Simulation summary

1. hydroxylated monoclinic HfO2(-111), with 2.3 terminal OH and 2.3 bridging OH per nm², surface Hf atom (bonded to 6 O, and to F of the adsorbate; 1.8 Å below the adsorbate-free surface's top heavy atom) beside intact adsorbed SF4, coverage 0.76 per nm²: HSE06 ΔSCF on r2SCAN+rVV10 geometries (remark: its lab check passed, but had no case like this; partly dissociated, with a bond stretched by over 18%; its calibration, in a metal, may not carry over; at best metastable, as a reacted form is lower; less sure for a transition metal in a compound) Hf 4f7/2 core-level binding energy (CLBE, from the surface's pre-adsorption vacuum level, aligned to one measured peak) 21.50 eV